Simulation summary

Ti₃W₃Al₂C₄ [P3m1, #156], uniaxially strained by -1.6% along [0001] / r²SCAN / lattice constant a: 3.019 Å / lattice constant c: 18.41 Å / mass density: 9.108 g cm⁻³ / mean NN distance: 2.220 Å / shortest W nearest-neighbour distance: 2.104 Å / maximum first-shell bond length around tungsten: 2.124 Å
Ag₇Al₃ [C2/m, #12] / r²SCAN / lattice constant a: 14.55 Å / b: 4.084 Å / lattice constant c: 5.695 Å / mass density: 8.404 g cm⁻³ / mean NN distance: 2.788 Å / conventional unit cell angle β: 102.4 deg